Calculated properties

Q: What does HSE06+D3(BJ) give for BiVSe₄ in C2/m?
A: The net spin moment is 0.13 μ_B/atom.

Q: What does DFT-r2SCAN give for Ag5Li3 in P4/mmm (at 6 GPa)?
A: The volume per atom is 15.5 Å³ per atom.